DFT-LDA predicts that a 2D slab of diarsenic triselenide (uniaxial strain of +1.6% parallel to the shortest primitive vector, no Poisson relaxation) has a calculated smallest valence-to-conduction band gap at the same k-point of 1.667 eV.
optB86b-vdW gives 2H-tungsten(IV) selenide a calculated smallest valence-to-conduction band gap at the same k-point of 1.523 eV. Experiment gives it a smallest direct gap of 1.78 eV (2H, single crystal, 117 K, A exciton series limit, n = 2 to 5, thickness above 200 nm, exciton absorption series).
HSE06@PBE gives corundum-type gallium sesquioxide (+2% strain applied along the [0001] axis) a calculated smallest valence-to-conduction band gap at the same k-point of 4.472 eV. Experiment gives unstrained Ga2O3 (α (corundum), R-3c) a smallest direct gap of 5.3 eV.
AM05 gives Hf8O13 (R-3) (on the lattice of Ti8O13) a calculated smallest valence-to-conduction band gap at the same k-point of 0.400 eV.
RPBE gives pyrochlore lanthanum zirconium oxide a calculated smallest valence-to-conduction band gap at the same k-point of 4.096 eV.
GW (G₀W₀@PBE) predicts that NaLiCl2 (P4/mmm) (-3% biaxial strain in the (001) plane) has a calculated smallest valence-to-conduction band gap at the same k-point of 8.381 eV.
GGA-PBEsol predicts that ScBi2GaO6 (#148) has a calculated smallest valence-to-conduction band gap at the same k-point of 2.695 eV.
HSE predicts that a 2D slab of Sb2SeTe2 (both in-plane lattice constants changed by -3%) has a calculated smallest valence-to-conduction band gap at the same k-point of 1.181 eV.